| Crystal | Method | Result |
|---|---|---|
| a Σ11(113) grain boundary in Cu with S for its roomy atom, in a 3-fold cell | r2SCAN (our DFT code, on a learned potential's structure, mesh ang: 32) | ΔE_seg per defect -0.22 eV; γGB 0.25 J/m^2 |
| O-doped Mo Σ5(310) GB (interstitial site 1) | DFT (r2SCAN) | ΔE_seg per defect -1.89 eV; γGB -0.0900 J/m^2; volume expansion per unit boundary area 0.450 Å; area-specific resistance 1.307 fΩ m² |
| a Σ3(112) grain boundary in Mo with S for its roomy atom, in a 2-fold cell | DFT (r2SCAN) | ΔE_seg per defect -1.05 eV; γGB -0.0100 J/m^2; volume expansion per unit boundary area 0.588 Å; area-specific resistance 1.129 fΩ m² |
| (112̄1) GB in Ru with S occupying interstitial sites 1 and 2 and substituting for Ru at both the expanded and compressed sites | r2SCAN (our DFT code, on a learned potential's structure, coarse mesh) | ΔE_seg per defect -1.92 eV |
| Σ27(115) CSL boundary in cobalt with B substituted for the tightly packed Co atom | LDA (VASP, mesh ang: 32) | ΔE_seg per defect -1.81 eV |
| Rh Σ9(221) GB with F segregated to the spacious substitutional site | r2SCAN (our DFT code, on a learned potential's structure, mesh ang: 32) | ΔE_seg per defect -2.12 eV; γGB -0.38 J/m^2 |
| Σ5(310) boundary of copper with its compressed atomic site left vacant | DFT (r2SCAN) | ΔE_seg per defect -0.452 eV; γGB 1.543 J/m^2; volume expansion per unit boundary area 0.461 Å; area-specific resistance 0.164 fΩ m² |
| O-doped Ru (101̄1) GB (substitutional, tight site) | r2SCAN (VASP, on a learned potential's structure, coarse mesh) | ΔE_seg per defect -1.37 eV; γGB -1.08 J/m^2 |
| Σ19(116) grain boundary in Mo with C in hole 3 and S for its roomy atom and C for its tight atom | PET-MAD (a learned potential) | ΔE_seg per defect -1.15 eV; γGB 0.0800 J/m^2; volume expansion per unit boundary area 0.892 Å |
| Cu Σ5(210) GB + C_i (site 3, ×2 cell) | r2SCAN (VASP, on a learned potential's structure, cutoff ev: 450, mesh ang: 32) | ΔE_seg per defect -0.88 eV; γGB 0.52 J/m^2 |
| Σ7(123) rhodium bicrystal interface with oxygen incorporated interstitially at site 2 | r2SCAN (our DFT code, on a learned potential's structure, mesh ang: 32) | ΔE_seg per defect -0.83 eV |
| (202̄1) grain boundary in ruthenium doped interstitially with carbon at position 2 | DFT (r2SCAN) | ΔE_seg per defect -1.16 eV; volume expansion per unit boundary area 0.278 Å |